First-principles data

r2SCAN gives RhTi3Se6 (R-3) a N(EF) of 0.58 per eV per atom.
r2SCAN gives Ca5Ag2Cd (I4/mcm) a N(EF) of 0.67 per eV per atom.
r2SCAN gives La3Rh3Ga8 (C2/m) a N(EF) of 0.33 per eV per atom.
r2SCAN predicts that V3W13 (Amm2) has a N(EF) of 0.36 per eV per atom.